rhombohedral EuPaAs2 in R-3m
functional: r²SCAN+rVV10
minimum Pa–As interatomic distance: 2.90 Å
minimum Eu–As interatomic distance: 3.04 Å

tetragonal Pd5SiBi in P4/mmm
functional: r2SCAN
4d orbital population per Pd atom (occupied states): 9.3
centre of gravity of the occupied Pd 4d states with respect to the Fermi energy: -3.25 eV
3p orbital population per Si atom (occupied states): 2.7
centre of gravity of the occupied Si 3p states with respect to the Fermi energy: -4.43 eV
6s orbital population per Bi atom (occupied states): 1.7
centre of gravity of the occupied Bi 6s states with respect to the Fermi energy: -11.45 eV